DFT results

Within r²SCAN, an O atom (bonded to 1 Ga and 2 Zn; 2.99 Å from the defect) at interstitial H (charge -1; as H on metal; nearest metals Zn at 1.7 Å, In at 2.1 Å, Zn at 2.9 Å, In at 2.9 Å and Ga at 3.3 Å) in underdense amorphous InGaZnO4 of density 4.75 g/cm³ (remark: such values missed their lab check; a learned potential made the glass; usually not the lowest form at this charge) is found to have a quadrupole coupling C_Q of ¹⁷O of 5.11 MHz and a field-gradient asymmetry η of 0.17.